PdHfTi2S6 (space group R-3), (2-1-16) surface
functional: r2SCAN
surface energy: 0.43 J/m^2

PtReN2 (space group P6_3/mmc), (11-22) face
functional: PBEsol
surface energy: 2.82 J/m^2